Calculated properties

At the PW91 level, Sn_{In} in B3 In1 P2 Sb2 (R3m) (1/4 substitution) shows a theoretical HOMO-LUMO gap of 0.000 eV.
According to PBE+D3(BJ), P_{O} in delafossite silver indium oxide (1/14 substitution) has a theoretical HOMO-LUMO gap of 0.000 eV.
According to r2SCAN meta-GGA, Sn2Si4CGe5 (P1) has a theoretical HOMO-LUMO gap of 0.000 eV.
At the PBE+D3 level, Ga_{Sb}⁰ in GaSb (gallium antimonide) (simulation box of 32 atoms) shows a theoretical HOMO-LUMO gap of 0.000 eV.
According to PBE+D3(BJ), Fe_{Ga} (site 2 of 3) in ordered In0.25Ga0.75Se (P3m1) (1/12 substitution) (remark: doubtful: the moment doesn't fit the electron count, so bands are partly filled on this k-mesh) has a theoretical HOMO-LUMO gap of 0.000 eV.
According to HSE06@PBE, Sn substituting for Ta in Ta2O5 (C2/m) (25% Sn) has a theoretical HOMO-LUMO gap of 3.104 eV, a total spin magnetic moment of the cell of 1 Bohr magnetons and a highest spin magnetic moment among all atomic sites of 0.318 Bohr magnetons.
According to DFT (PBEsol), N_{i}⁰ in half-Heusler YNiBi (F-43m) (simulation box of 24 atoms) has a theoretical HOMO-LUMO gap of 0.000 eV.
At the BLYP level, V_{Fe}⁰ in NaFeO2 (sodium ferrite) (C2/m) (simulation box of 32 atoms) (remark: doubtful: the moment doesn't fit the electron count, so bands are partly filled on this k-mesh) shows a theoretical HOMO-LUMO gap of 0.000 eV.